When the zirconium-sodium pair (Zr_Si–Naᵢ) in low quartz (SiO₂) (charge 0, spin 1/2, about C1 symmetry, nucleus: Si with 4 O at 1.58 to 1.63 Å, 3.32 Å from the atom with the most spin) is calculated with DD-PBE0 on HSE06 geometries (remark: this charge is never the stable one; the isotropic part lacks core polarization), the ²⁹Si isotropic hf coupling (Axx + Ayy + Azz)/3 is -9.71 MHz and the A_dip(²⁹Si) (A∥ = A_iso + 2A_dip) is -0.74 MHz.
When the reaction C2H2* → 2 CH* on Ir(100) is calculated with rev-vdW-DF2 (remark: this method missed its lab check), the energy barrier for the surface reaction from the adsorbed initial state is 1.28 eV and the transition-state energy referenced to the vapor-phase reactant is -2.43 eV.
We ran r2SCAN + harmonic transition-state theory on an O vacancy near the interface of SiO2 on Si0.75Ge0.25(001) strained to Si (0.9 Å into the Si0.75Ge0.25 from interface 1, total charge 0, reaction: Si-Si + HCl → Si-Cl + H-Si) (remark: one path at one site in one model; an end point may not be fully relaxed; more than one step, with one saddle converged; only H's modes are counted; no tunnelling; not checked against measurements) and found that its hydrogen/deuterium rate ratio of the forward reaction at 125 °C is 3.1, its hydrogen/deuterium rate ratio of the forward reaction at 400 °C is 2.1, its hydrogen/deuterium rate ratio of the back reaction at 125 °C is 2.6 and its hydrogen/deuterium rate ratio of the back reaction at 400 °C is 1.9.
We ran r2SCAN on HSE06 geometries on Ga on Zr's site next to N on O's site in monoclinic ZrO2 (P21/c) (charge +3, spin 1/2, on the O site with 3 Zr at a mean 2.09 Å, about C1 symmetry, nucleus: O with 1 N at 1.29 Å and 2 Zr at 2.18 to 2.43 Å, 1.29 Å from the atom with the most spin) and found that its ¹⁷O CQ is -11.5 MHz and its net spin within the atom's Voronoi cell is 0.238 electrons.
We ran r2SCAN on r2SCAN+rVV10 geometries on a C atom (bonded to 2 H, N and C; C-N 1.49 Å, C-C 1.52 Å) of intact adsorbed SiH2(NEt2)2 on clean β-Si₃N₄(0001) surface (coverage 0.67 per nm²) (remark: the surface is metastable, as it has a lower form; partly dissociated, with a bond stretched by over 18%; at best metastable, as a reacted form is lower) and found that its Q_Bader of C (ground state) is 0.26 e, its net Bader charge of the core-ionized carbon atom, core-hole charge included is -0.76 e and its Bader electrons gained by the adsorbate upon core-hole creation (overestimates the charge transfer) is 0.17.
We ran PBEsol on HSE06 geometries on the platinum-zinc pair (PtSi–ZnSi) in diamond cubic Si (charge -1, spin 1/2, about Cs symmetry, nucleus: Pt with 3 Si at 2.32 to 2.34 Å and 1 Zn at 2.54 Å, part of the defect and with the most spin) (remark: sensitive to the k-mesh) and found that its net spin within the atom's Voronoi cell is 0.080 electrons.
We ran LAK on r2SCAN geometries on an O atom (of a hydroxyl; neighbours Ga at 1.86 Å (which has 4 O), In at 2.19 Å (6 O); H at 0.995 Å; 1.0 Å from the defect) at interstitial H (charge +1; as a hydroxyl; nearest metals Ga at 2.5 Å, In at 2.7 Å, Zn at 2.8 Å, Ga at 3.1 Å and In at 3.1 Å) in amorphous oxide with a metal composition of In:Ga:Zn = 3:2:1 (remark: such values missed their lab check; a learned potential made the glass; includes a lasting rearrangement of the glass; the sign means little, as η is near 1) and found that its nuclear quadrupole coupling constant C_Q of ¹⁷O is 5.63 MHz and its electric field gradient asymmetry parameter is 0.92.
When gaseous TeMe(NHtBu) (name: (tert-butylamido)(methyl)tellurium) is calculated with binary-encounter-Bethe (BEB) theory on G0W0 levels//ωB97X-D3(BJ) (remark: this method missed its lab check), the peak electron-impact total ionization cross section (TICS) is 23.5 Å².
When a substitutional nickel impurity at the titanium site (NiTi) in anatase TiO₂ (I4₁/amd) (charge +1, spin 1/2, about Cs symmetry, nucleus: O with 1 Ni at 1.84 Å and 2 Ti at 1.95 to 1.97 Å, 3.65 Å from the atom with the most spin) is calculated with r2SCAN on HSE06 geometries (remark: a lower, rearranged state exists; in a test radical the isotropic part was over 25% off the all-electron value), the isotropic hyperfine interaction with the oxygen-17 nucleus is 6.27 MHz and the anisotropic part b of the ¹⁷O hyperfine interaction (A∥ = a_iso + 2b) is 3.36 MHz.
When a substitutional arsenic impurity at the gallium site (AsGa) in zinc-blende GaP (charge -1, spin 1/2, about C3v symmetry, nucleus: P with 4 Ga at 2.36 to 2.37 Å, 3.68 Å from the atom with the most spin, mean of 3 alike) is calculated with HSE06 (remark: the isotropic part lacks core polarization), the ³¹P isotropic hyperfine interaction a_iso is 24.7 MHz and the dipolar ³¹P hyperfine coupling T (A∥ = A_iso + 2T) is 1.61 MHz.
We ran HSE06 on the boron-beryllium pair (BAl–BeAl) in w-AlN (charge 0, spin 1/2, about C1 symmetry, nucleus: N with 4 Al at 1.87 to 1.90 Å, 2.93 Å from the atom with the most spin) and found that its isotropic part of the nitrogen-14 hyperfine tensor is 1.90 MHz, its dipolar hyperfine coupling T of ¹⁴N (A∥ = A_iso + 2T) is 1.44 MHz, its quadrupolar coupling constant CQ for nitrogen-14 is -0.11 MHz, its asymmetry parameter η is 0.88, its net spin within the atom's Voronoi cell is 0.023 electrons and its l = 0 projected spin population in the atom's PAW sphere is 0.001 electrons.
We ran HSE06 ΔSCF on a Zr atom (bonded to 7 O at 2.03 to 2.60 Å; 2.4 Å from the defect's centre; 3.9 Å into the amorphous ZrO2 from the interface) at an O vacancy (charge 0; 4.1 Å into the amorphous ZrO2 from the interface) in a stack of ZrO₂ on Al₂O₃ (both amorphous) (remark: atoms' shifts narrowly missed their lab check; one small model of the interface; includes a wider rearrangement of the stack) and found that its Zr 3d BE shift (reference: mean peak position inside the amorphous ZrO₂, defect absent) is -1.66 eV.